{"formula": "AgPtZrMg", "sg": "F-43m", "xc": "HSE12s", "DOS near E_F (about ±0.2 eV) [states/eV per atom]": 0.579, "mean Fermi velocity ⟨v_F⟩ [10⁵ m/s]": 5.045}
{"formula": "ordered Ba₀.₅Sr₀.₅F", "case": "slab model of the (11-20) surface, about 9 Å thick (on the ordered crystal's own axes), with Ca for the outermost Ba", "xc": "rev-vdW-DF2", "E_vac − E_F [eV]": 2.2}